Compound; Space group; System; Theory; Remark; Result
YHfNi2Al4; #38; (0 1 0) face, d_slab = 4.1 Å; PBEsol; -; E_vac − EF 4.2 eV
Sn6Te5; #12; -; HSE06; doubtful: it includes the strain energy of another functional's geometry; heat of formation -0.1 eV/atom
TaMo5; #164; -; MACE-MPA-0 (machine-learned potential); -; heat of formation -0.1 eV/atom
ordered In0.4Al0.6As0.6Sb0.4; #44; point defect V_As^{×} (site 1 of 3), 50-atom cell, chemical potentials of the pure elements; PBEsol; -; defect formation enthalpy ΔHf 2.5 eV
Mg2Hg5Te7; #8; -; HSE06; -; "calculated widest gap in the density of states around EF 0.379 eV; calculated energy of the lowest unoccupied state relative to the highest occupied state 0.379 eV"
AgRu; #166; (11-20) face, d_slab = 8.1 Å; PBEsol; -; electronic DOS in a window of about ±0.2 eV centered on the Fermi energy 1.261 states/eV per atom
Au6Cu5; #71; point defect Zn_Au (next to 5 Au and 6 Cu), substitution level 1/18; PBEsol; -; substitution energy E_sub -0.2 eV
La2PtAl; #160; (11-20) face, d_slab = 11.3 Å; HSE06; doubtful: it includes the strain energy of another functional's geometry; surface energy σ 1.1 J/m²
ordered BeHgS0.5Te1.5; #25; point defect V_S^{×}, 32-atom cell, chemical potentials of the pure elements; PBEsol; -; defect formation enthalpy ΔHf 1.5 eV
CrFe5Ni6; #12; point defect Cr_Fe^{×} (next to 1 Cr, 3 Fe and 8 Ni), 24-site supercell; PBEsol; doubtful; "electronic DOS in a window of about ±0.4 eV centered on the Fermi energy 1.007 states/eV per atom; spin polarization near EF -21.42 %; total spin magnetic moment of the cell 24.29 μ_B; maximum spin magnetic moment on a single atom 2.552 μ_B"
ordered Cs1.5Rb0.5CdPb; #6; point defect In_Pb (site 2 of 2), substitution level 1/8; PBEsol; -; substitution energy E_sub 0.7 eV
ordered Cd0.5Zn0.5Se; #5; point defect Cl_Se (next to 1 Cd and 3 Zn), substitution level 1/18; HSE06; doubtful: it includes the strain energy of another functional's geometry; substitution energy E_sub 1.1 eV